a Σ19(116) grain boundary in Cu with C in hole 1 and C for its roomy atom / r2SCAN (CP2K, on a learned potential's structure) / area-specific resistance (ASR): 0.3863 fΩ m²